Computed values

GGA-PBEsol gives MoN2Ta (P-3m1) a density of states within about 0.2 eV of the Fermi level of 0.386 states/eV per atom and a mean Fermi velocity of 6.290 10⁵ m/s.
PET-OMat-S (machine-learned potential) gives Al3As5Ga3P (P3m1) a bulk modulus of 65 GPa.
PBEsol+D3 predicts that CdMg2O4Zn (Pm) has an electron effective mass of 0.24 m_e.
GGA-PBEsol predicts that AlHf4N3 (P6_3/mmc) (lattice fixed to that of Ti4AlN3) has a density of states within about 0.4 eV of the Fermi level of 0.195 states/eV per atom.